Tl2RuCl6 (I4/mmm) by r2SCAN+rVV10 → dNN(Ru–Cl) 2.30 Å, dNN(Tl–Cl) 3.39 Å
monoclinic CdZn2AsI3 (Pm, #6) by r2SCAN+rVV10 → dNN(Zn–As) 2.38 Å, dNN(Cd–As) 2.55 Å, dNN(Zn–I) 2.61 Å